Simulation summary

1. ZnFeV (I4mm): DFT (r2SCAN) permittivity at 633 nm (ε1) 7.9, permittivity at 633 nm (ε2) 27
2. AgYCa2S4 (P2/m): DFT (r2SCAN) electrons per atom (filled shells, Ag 4d) 9.9, band centre from the valence band top (filled shells, Ag 4d) -2.62 eV, electrons per atom (filled shells, Y 4d) 1.7, electrons per atom (filled shells, S 3p) 5.1, band centre from the valence band top (filled shells, S 3p) -2.54 eV
3. Pd4NiV5 (P4/mmm): DFT (r2SCAN) energy of formation -0.20 eV per atom
4. Zr3C2O (C2/m): DFT (r2SCAN) bulk modulus 220 GPa